First-principles data

We ran rev-vdW-DF2 on *RuCl2(CO)3 → *RuCl(CO)3 + *Cl on Ru(0001) predosed with aluminum to 13.8 atoms nm⁻² (surface cell area 1.02 nm²) and found that its TS Ru···Cl distance (bond cleavage) is 3.29 Å, its magnitude of the imaginary vibrational wavenumber at the saddle point, slab kept rigid is 32 1/cm, its net Bader charge of the adsorbate at the transition state is -2.93 e and its ZPE correction to the forward barrier is -0.02 eV.